1. ZnInGaO4 (space group R3m, rhombohedral), Ag-on-Ga substitution, ordered host, defect in charge state 0: r2SCAN + T-matrix (remark: not checked against measurements; the real, disordered material conducts heat much less well) lowest resonant phonon-scattering frequency, sharp or broad, from the scattering phase shifts 2.3 THz
2. 4H-SiC, Te-on-C substitution, 4H polytype, quasicubic carbon site, +2 charge state: HSE06 (partly with r2SCAN force constants) + T-matrix (remark: not checked against measurements; the defect's scattering is probably a little low; a charged defect's resonance can depend on the cell's size; from a small supercell, whose images affect the defect strongly) lowest resonant phonon-scattering frequency, sharp or broad, from the scattering phase shifts 3.6 THz